{"compound": "Sc(OH)2(H2O)-NHSc(OH)2(H2O)(aq)", "system": "dash indicates the target bond, before onset of attack", "method": "B3LYP-D4/C-PCM", "Sc-N bond distance (bond to the leaving group) [Å]": 2.185}
{"compound": "amorphous mixed oxide of indium, gallium and zinc in the atomic proportions 3:1:2", "system": "O atom (bonded to 3 In and 1 Zn; 2.65 Å from the defect) at an O vacancy (charge +2; the missing O was bonded to 2 In and 1 Zn; nearest metals Zn at 2.2 Å, In at 2.3 Å, In at 2.4 Å, Zn at 2.7 Å and In at 3.0 Å)", "method": "HSE06 on r2SCAN geometries", "remark": "such values missed their lab check; a learned potential made the glass; includes a lasting rearrangement of the glass", "nuclear quadrupole coupling constant C_Q of ¹⁷O [MHz]": 3.33}
{"compound": "MoO2I* → MoOI* + O* on the Si-terminated Mo5Si3(110) surface", "method": "r2SCAN+rVV10//rev-vdW-DF2", "remark": "the same calculation in rev-vdW-DF2 missed its lab check; the saddle has no imaginary mode on a rigid slab", "forward activation barrier from the adsorbed reactant [eV]": 0.57}
{"compound": "monoclinic HfO2", "space_group": "P21/c", "system": "Nb on Hf's site next to interstitial H, net spin 1 μB at charge +1 and 0 μB at charge 0, in a metastable form at charge +1", "method": "r2SCAN", "remark": "a lower electronic state was found; such values missed their lab check", "reorganization energy in charge state +1, from the optimized geometry of charge state 0 [eV]": 2.37, "reorganization energy in charge state 0, from the optimized geometry of charge state +1 [eV]": 2.45}
{"compound": "gas-phase reaction Ti(CH3O)2I2 + CH3OH → Ti(CH3O)3I + HI", "method": "ωB97M-V//ωB97X-D3(BJ)", "remark": "this method missed its lab check on transition metals' reaction enthalpies", "298 K reaction enthalpy [kJ/mol]": -2.0, "reaction Gibbs energy Δ_rG at 100 °C and 1 bar [kJ/mol]": 4.8, "reaction Gibbs energy Δ_rG at 200 °C and 1 bar [kJ/mol]": 6.9, "reaction Gibbs energy Δ_rG at 300 °C and 1 bar [kJ/mol]": 8.8, "reaction Gibbs energy Δ_rG at 400 °C and 1 bar [kJ/mol]": 10.7}
{"compound": "conversion of adsorbed CH3CH2I to adsorbed CH3CHI plus adsorbed hydrogen on Ru(0001) covered beforehand by 1.3 COD per nm²", "system": "1.59 nm² cell, cod: 1,5-cyclooctadiene", "method": "optB88-vdW//rev-vdW-DF2", "remark": "the same calculation in rev-vdW-DF2 missed its lab check on clean surfaces' barriers; a lower path, on which other bonds change too, may exist; a reactant or product has no intact minimum; further bonds break past the saddle", "forward activation barrier from the adsorbed reactant [eV]": 0.98}
{"compound": "diamond-cubic germanium", "system": "O interstitial defect paired with substitutional S (O_i–S_Ge), at the measured lattice, charge +1, spin 1/2, about C1 symmetry, nucleus: Ge with 4 Ge at 2.44 to 2.45 Å, 3.94 Å from the atom with the most spin", "method": "HSE06", "Voronoi spin population of the atom [electrons]": 0.030, "atomic s spin population ρ_s (PAW sphere) [electrons]": 0.006, "p contribution to the site's PAW-sphere spin magnetisation [electrons]": 0.010, "d contribution to the site's PAW-sphere spin magnetisation [electrons]": 0.002}
{"compound": "SiH3(NMe2) adsorbed on Co(0001), with a full layer of H in fcc hollows", "system": "coverage 1.19 per nm², intact", "method": "r2SCAN+rVV10", "remark": "not checked against measurements", "adsorption energy (negative if bound) [eV]": -0.54}
{"compound": "host O atom near the a-Al2O3/SnO(001) interface", "system": "1.5 Å into the amorphous Al2O3 from interface 2, total charge +1, reaction: O-H → H on another O, sought towards the channel's middle", "method": "r2SCAN+rVV10", "remark": "one path at one site in one model; not checked against measurements", "barrier for the forward reaction [eV]": 1.55, "energy of the transition state relative to the final state [eV]": 1.70, "total-energy change from initial to final state [eV]": -0.14}
{"compound": "the reaction MoF6* → MoF5* + F* on Si-terminated Mo3Si(110) precovered with 3.0 N(CH3)2 per nm²", "system": "1.35 nm² cell", "method": "RPBE//rev-vdW-DF2", "remark": "the layer rearranges into a higher form than its reference, and a lower one may exist; any barrier to entering the layer is left out", "transition-state energy referenced to the vapor-phase reactant [eV]": 0.15}
{"compound": "amorphous Al2O3 on amorphous InGaZnO4", "system": "In atom (bonded to 4 O at 2.12 to 2.16 Å and 1 S at 2.55 Å; bonded to the added S; 0.7 Å into the amorphous Al2O3 from the interface) at an O vacancy with added S (charge 0; 1.6 Å into the amorphous InGaZnO4 from the interface) in a stack", "method": "HSE06 ΔSCF", "remark": "atoms' shifts narrowly missed their lab check; one small model of the interface; the band offset between the layers probably has the wrong sign", "indium 3d binding energy minus its average over the interior of the amorphous InGaZnO4 lacking the defect [eV]": 0.11}
{"compound": "aqueous [Y(C2H4NO2)(OH)(H2O)5]⁺", "system": "dodecahedral, singlet, ligand bound by 1 amine N and 1 carboxyl O; ligand, in any protonation state: glycinate", "method": "ωB97M-V/SMD//B3LYP-D4 with no outer waters", "energy of the highest occupied molecular orbital [eV]": -10.005, "lowest virtual orbital energy ε_L (possibly a diffuse state) [eV]": 0.421, "ΔE_solv (continuum model) [kJ/mol]": -489.9, "electric dipole moment with respect to the center of mass [D]": 22.64}